## YOI in P4/nmm
DD-r2SCANH with spin-orbit coupling results
energy by which the lowest direct gap exceeds the band gap with the DD-r2SCANH functional: 0.25 eV